Calculated properties

When oxygen-vacancy–selenium complex near the interface of an amorphous Al2O3 film on amorphous InGaZnO4 (at a depth of 0.2 Å in amorphous InGaZnO4 from interface 1) is calculated with r2SCAN (remark: one site in one model; a lower structure may be missing; the passivant doesn't stay bonded at the defect; includes a wider rearrangement of the stack; an unsure charge correction; its depth differs with its charge; not checked against measurements), the binding energy (positive if bound) relative to a free Se atom (Fermi level at the VBM of amorphous InGaZnO4) is 5.04 eV.